{"formula": "Rh2Ta", "sg": "Cmcm, #63", "case": "constrained to the TaPt2 lattice", "xc": "optPBE-vdW", "average DOS within approximately ±0.2 eV of the Fermi level [states/eV per atom]": 1.060}
{"formula": "NbHfZrN3", "sg": "P3m1, #156", "case": "-2.25% (0001) biaxial strain", "xc": "r²SCAN+SOC", "average DOS within approximately ±0.2 eV of the Fermi level [states/eV per atom]": 0.331, "mean in-plane stress σ∥ (positive = tensile) [GPa]": -10.96}